Simulation summary

r2SCAN meta-GGA run on NbSi2 (#180), calcium impurity atoms dissolved, chemical-potential range limited by precipitation of the pure elements or by vacancies forming spontaneously, without other compounds as competing phases (remark: this method missed its lab check) finished: activation energy for Si-vacancy-mediated diffusion at equilibrium under Nb-rich conditions, referenced to the most stable site = 2.03 eV, Q (V_Si mechanism, equilibrium, Si-rich, from the most stable site) = 4.49 eV
optB86b-vdW on r2SCAN geometries run on RuSi (#221), tantalum impurity atoms dissolved, chemical-potential range limited by precipitation of the pure elements or by vacancies forming spontaneously, without other compounds as competing phases (remark: the same calculation in r2SCAN missed its lab check; may not be converged with the cell's size; this route is in doubt) finished: activation energy for Si-vacancy-mediated diffusion at equilibrium under Ru-rich conditions, referenced to the most stable site = 3.86 eV, Q (V_Si mechanism, equilibrium, Si-rich, from the most stable site) = 4.80 eV